DFT results

## Si(100)-(2×1), with one OH and one H on each dimer, and every OH on the same side of the row, reaction Mo(CO)6 → Mo(CO)5* + CO, 1.18 nm² cell
r2SCAN+rVV10 results
remark: this method missed its lab check on barriers
activation barrier from the adsorbed state: 1.32 eV
energy of the transition state with respect to the separated reactants: 0.83 eV

## hydroxylated α-Al2O3(0001) surface (15.3 bridging OH nm⁻²), reaction O-H* + Mo(NtBu)2(NMe2)2 → O-Mo(NtBu)2(NMe2)* + HNMe2 (first ligand exchange), 1.37 nm² surface cell
HSE06-D3(BJ)//r2SCAN+rVV10 results
remark: r2SCAN+rVV10 missed its lab check on barriers
activation energy from the adsorbed state: 0.82 eV
ETS − E(separated reactants): -0.35 eV

## clean Cu(111) surface, reaction RuO4 → RuO4* (between the inhibitors) at a full inhibitor layer of butylamine (bound by BuNH2 → C4H10N* + ½ H2; 6.1 per nm²), 1.48 nm² supercell
optB88-vdW//r2SCAN+rVV10 results
remark: not checked against measurements; the adsorbed precursor is ionized, so this holds only at about one per cell; the top may be a constrained point on the way into the layer
activation barrier from the adsorbed state: 1.70 eV

## clean Si(001)-(2×1) with one As atom in the nearest equivalent top-layer site not bonded to the reaction site, reaction SiH4(g) → SiH3* + H* (dissociative adsorption) at the two atoms of one dimer (bare Si and bare Si), 2.36 nm² surface cell
HSE06-D3(BJ)//r2SCAN+rVV10 results
remark: r2SCAN+rVV10 missed its lab check on barriers
activation energy from the adsorbed state: 0.35 eV
ETS − E(separated reactants): -0.22 eV
reverse reaction barrier: 2.18 eV
overall energy barrier (largest rise from any state to a later one): 0.35 eV